Computed values

- rhombohedral KScSeTe (space group R3m): DFT-HSE06 calculated lowest direct bandgap 2.402 eV
- tetragonal Sc4AsSe4 (space group I4/m): BEEF-vdW (remark: doubtful: it includes the strain energy of another functional's geometry) formation energy from the elements -1.55 eV/atom
- Bi2STeI2, neutral S-on-Te antisite in a sheet, 36-atom cell: DFT-HSE06 (remark: doubtful) ionization energy 6.64 eV
- tetragonal TaW4Mo4 (space group I4/mmm): DFT-PBEsol volume 15.7 Å³ per atom
- monoclinic ordered Si0.5Ge0.5 (010) surface (space group P21/m), 3.9 Å thick hydrogen-passivated film: HISS CBM depth below vacuum 2.49 eV
- tetragonal Sm2Ti2O5S2 (101) surface (space group I4/mmm), 11.2 Å slab: MACE-MPA-0 (machine-learned potential) surface energy 0.91 J/m^2
- NiAs-type AlP (11-20) surface, 7.2 Å slab: DFT-r2SCAN mean nearest-neighbour distance 2.445 Å, height difference between the highest and lowest nuclei in the film 7.557 Å, shortest nearest-neighbor distance 2.445 Å
- NpB6 (space group P4/mmm): BLYP maximum site-projected spin moment 3.771 μB
- cubic YHfCo4 (space group F-43m), neutral Co vacancy, 24-atom simulation cell, with respect to the elemental phases: MS-PBEl (remark: doubtful: it includes the strain energy of another functional's geometry) formation enthalpy 2.48 eV
- Ru4Ir5Co3 (space group P3m1), Cu substituting for Ru (site 1 of 4), 8.33% Cu: DFT-PBEsol a-axis length 2.673 Å, length of lattice vector c 25.17 Å, mean dopant–neighbour distance over the 12 closest atoms 2.628 Å, change in cell volume per atom -0.258 %
- chalcopyrite CuBSe2 (space group I-42d), Ag substituting for Cu, 1 in 10: DFT-PBEsol calculated largest energy gap near the Fermi level 1.379 eV, calculated electronic gap between occupied and empty levels 1.379 eV
- orthorhombic La2Pd4GeAs3 (space group C222), substitutional P impurity at the As site (5-fold site), site fraction 1/9: DFT-PBEsol energy of substitution -0.30 eV